InAl3N4 (Cm), +0.5% uniaxial strain along [001] by DFT (PBEsol) -> energy relative to the unstrained cell 0.210 meV/atom, uniaxial stress, positive in tension 1.258 GPa
LaLuO3 (P21/m), +1% biaxial strain in the (001) plane by DFT (PBEsol) -> energy relative to the unstrained cell 0.834 meV/atom, mean in-plane stress, positive in tension 1.087 GPa
monoclinic TiW<sub>4</sub> (C2/m, no. 12), -0.75% axial strain in the [010] direction by EAM (force field) -> energy relative to the unstrained cell 0.984 meV/atom, uniaxial stress, positive in tension -2.571 GPa
tetragonal Na<sub>2</sub>HgO<sub>2</sub> (I4/mmm, no. 139), ε<sub>biax</sub> = +1.6% in the (001) plane by DFT (LDA) -> energy relative to the unstrained cell 2.624 meV/atom, mean in-plane stress, positive in tension 1.784 GPa